Task: estimate the PET-OMAD-S (machine-learned potential) result for Al2TaB6 (R-3m) (remark: doubtful: the cell and its end members may not have kept one structure).
Answer: energy relative to the composition-weighted average of AlB2 and TaB2 in their P6/mmm forms 14.92 meV atom⁻¹